DFT results

[PBE+D3(BJ)] Mo2SeTe3 [Pm, #6], two-dimensional (2D) nanosheet, 1L: near-Fermi-level density of states (DOS, window half-width ≈ 0.2 eV) = 0.312 states/eV per atom